Simulation summary

Compound & Space group & Case & Method & Result \\
\hline
Rb2HfO3(10-1) slab & P21/m, No. 11 & - & r²SCAN & ionization potential (IP) 3.79 eV \\
Rb3KBa4Ti4Nb4O24 & R3m & - & r²SCAN, of the electrons alone, at long wavelengths & double refraction 0.122; optical index n 2.241 \\
NaCl-type barium selenide & - & temperature: 300, bands: hse06, carriers: holes, doping: 19 & strained cells' stresses (r²SCAN+rVV10) & longitudinal elastic stiffness given to AMSET 72 GPa \\
Fe3Rh & I4/mmm & (111) surface & r²SCAN & surface energy per unit area 2.44 J m⁻² \\
Ti2Ta3C4O & R-3m, No. 166 & - & r²SCAN & mean atomic volume 10.7 Å³/atom \\
perovskite-type RbNbO3 & Amm2 & - & r²SCAN & ion-clamped dielectric constant 4.65; min ω_opt(Γ) 85 1/cm; highest Γ-point phonon frequency including LO–TO splitting 798 1/cm; mean polar phonon frequency 90 1/cm \\
Cs2CdTiO4 & I-4, No. 82 & - & r²SCAN & mean atomic volume 20.3 Å³/atom \\
Sr2RhCd & Fm-3m, No. 225 & - & r²SCAN & shear modulus 14 GPa; Young's modulus E 39 GPa \\